Compound  Symmetry  System  expt.  Method  Remark  Specific surface energy [J/m^2]
stishovite (SiO2)  -  (100) surface plane, 6.3 Å thick  SiO2 (amorphous): mean surface energy = 0.26 J/m² (siloxane (Si-O-Si) surface)  DFT (PBEsol)  -  1.29
CoY2MgO6(11-20) surface  R-3, no. 148  10.8 Å thick  -  SevenNet-0 (machine-learned potential)  -  0.77
Cu2Ag3Co(11-20) surface  P3m1, no. 156  4.1 Å thick  -  DFT (PBEsol)  -  1.40
ScNdGe(100) surface  I4/mmm, no. 139  6.4 Å thick  -  DFT (PBEsol)  -  1.23
Ga3Co4Ge(110) surface  P4/mmm, no. 123  10.0 Å thick  -  hybrid DFT (HSE06)  doubtful: it includes the strain energy of another functional's geometry  1.00
Ag2GeS2Te(100) surface  Imm2, no. 44  4.1 Å thick  -  r2SCAN+SOC  doubtful: it includes the strain energy of another functional's geometry  0.25
Pb3Sn2Se5  Immm  (001) surface, 10.7 Å film  -  r2SCAN+rVV10  -  0.60
Ag5Pt6(100) surface  C2/m, no. 12  7.4 Å thick  -  EAM (force field)  -  2.02
ZrYGe(100) surface  P4/nmm, no. 129  4.1 Å thick  -  hybrid DFT (HSE06)  doubtful: it includes the strain energy of another functional's geometry  1.48
Zr3C2(11-20) surface  R-3m, no. 166  6.6 Å thick  -  hybrid DFT (HSE06)  doubtful: it includes the strain energy of another functional's geometry  2.71
Sn4CuCo2(10-11) surface  R-3m, no. 166  7.0 Å thick  -  DFT (r2SCAN)  -  0.98
NiPt2Fe3(110) surface  P4/mmm, no. 123  11.2 Å thick  -  DFT (r2SCAN)  -  2.24
Ir3Mg2Sb(10-10) surface  P-3m1, no. 164  7.7 Å thick  -  hybrid DFT (HSE06)  doubtful: it includes the strain energy of another functional's geometry  1.80
ThNiPb  F-43m  (110) surface, 7.0 Å film  -  DFT (PBEsol)  -  1.42
SnTiZr(10-10) surface  P-62m, no. 189  12.9 Å thick  -  hybrid DFT (HSE06)  doubtful: it includes the strain energy of another functional's geometry  2.07
Ti6IrCo  I4/mmm  (100) surface, 8.5 Å film  -  DFT (r2SCAN)  doubtful  1.97